| Formula | Symmetry | Theory | Remark | Excess enthalpy over a mechanical mixture of P1 GaPSe₃Te and P1 GaAsSe₃Te [meV/atom] |
|---|---|---|---|---|
| Ga₂AsPSe₆Te₂ | P1 | LDA | doubtful: it includes the strain energy of another functional's geometry | 14.89 |